First-principles data

1. VCrBr$_{3}$Cl$_{3}$, 2D slab: HSE06 (remark: doubtful: it includes the strain energy of another functional's geometry) ΔE$_{mix}$ vs. isostructural 2D VCrCl$_{6}$ and 2D VCrBr$_{6}$ -62.79 meV atom⁻¹